| formula | functional | remark | static dielectric constant |
|---|---|---|---|
| amorphous Ta77Ti23 oxide | r2SCAN | a learned potential made the glass | 20.9 |
| non-crystalline Si18.2B16Al2.2O63.6 | r2SCAN | a learned potential made the glass | 3.72 |
| amorphous Ge43Se57 | r2SCAN | a learned potential made the glass | 16.1 |
| amorphous Si43La24Nb19Bi14 oxide | r2SCAN | a learned potential made the glass | 14.5 |